| crystal | symmetry | case | method | result |
|---|---|---|---|---|
| HfSnSe4 | P-3m1 | - | PBE+D3(BJ) | cell parameter a 3.773 Å; c-axis length 12.18 Å; density 6.780 g/cm^3; mean nearest-neighbor separation 2.695 Å; distance from tin to the closest atom in its first coordination shell 2.711 Å; maximum distance from Sn to its first-shell neighbors 2.711 Å |
| ordered In₀.₄Ga₀.₆As | R3m | +2% isotropic strain within the (0001) plane | DFT-PBE | mean atomic volume 26.9 Å^3/atom |
| Br1 P1 Zn2 | R3m | cell parameters taken from Zn₂AsBr | PBE+D3(BJ) | frequency of the lowest Γ-point optical mode (negative values denote imaginary frequencies) 47.55 cm⁻¹ |
| Nb3Br8 | R-3m | +2% biaxial strain in the (0001) plane | PBE+D3(BJ) | strain energy 6.964 meV atom⁻¹; average in-plane normal stress (+ tensile, − compressive) 2.240 GPa |